r2SCAN predicts that the titanium–vacancy pair moving on the cobalt sublattice in CoSi2 [#225] (fluorite-type) has a migration barrier in all three dimensions of 3.00 eV and a highest saddle-point energy for solute jumps of 2.32 eV.

r2SCAN+rVV10 gives ErSeI [#59] an interlayer spacing in the crystal of 8.83 Å and a minimum interatomic separation between neighbouring layers of 4.18 Å.